Simulation summary

With HSE03, we obtain for CuAl intermetallic (space group P4/mmm, #123) (remark: doubtful: this method may have relaxed the cell to another structure than the given one) a softest optical mode frequency at q = 0 (negative if unstable) of 223.2 cm⁻¹.

Calculations on vacancy-ordered double perovskite cesium hexabromostannate(IV) with PBEsol yield a softest optical mode frequency at q = 0 (negative if unstable) of 30.67 cm⁻¹.

Calculations on LiLa₂C₃O₉F (space group P6̄m2, #187) with r2SCAN yield a softest optical mode frequency at q = 0 (negative if unstable) of -38.01 cm⁻¹, a one-third of the trace of the high-frequency dielectric tensor of 3.019, a zero-frequency electronic refractive index (directional average) of 1.738 and a birefringence (ne − no) of -0.169.

With PBEsol, we obtain for Ga₂SbS₄ (space group I4/m, #87) (biaxially strained by +1.6% in the (001) plane) a softest optical mode frequency at q = 0 (negative if unstable) of -33.95 cm⁻¹.

With PBEsol, we obtain for HgRhNiIn intermetallic (space group F4̄3m, #216) (same cell size and shape as MgRhNiIn) a softest optical mode frequency at q = 0 (negative if unstable) of 141.3 cm⁻¹.

Calculations on the zirconium cobalt arsenide ZrCo₂As₂ (space group I4/mmm, #139) with HSE06 yield a softest optical mode frequency at q = 0 (negative if unstable) of 107.2 cm⁻¹.

Calculations on VW₂C₂N (space group Amm2, #38) with PET-OMAD-S (machine-learned potential) yield a softest optical mode frequency at q = 0 (negative if unstable) of 203.2 cm⁻¹.

Calculations on the platinum zinc selenide Pt₅ZnSe (space group P4/mmm, #123) with HSE06 yield a softest optical mode frequency at q = 0 (negative if unstable) of 67.32 cm⁻¹.

With PET-OMat-S (machine-learned potential), we obtain for the hafnium aluminum carbide HfAlC₂ (space group P4/mmm, #123) a softest optical mode frequency at q = 0 (negative if unstable) of 189.4 cm⁻¹.

With HSE06, we obtain for ScZrRuCo intermetallic (space group F4̄3m, #216) (remark: doubtful: a missing or small moment may come from starting with too little spin, or none) a softest optical mode frequency at q = 0 (negative if unstable) of 193.7 cm⁻¹.

Calculations on Ca₂MgSbAs (space group Cmc2₁, #36) with PET-OMAD-S (machine-learned potential) yield a softest optical mode frequency at q = 0 (negative if unstable) of 65.47 cm⁻¹.

Calculations on CaLaNi2Si4 (space group Amm2) with SevenNet-l3i5 (machine-learned potential) yield a softest optical mode frequency at q = 0 (negative if unstable) of 77.86 cm⁻¹.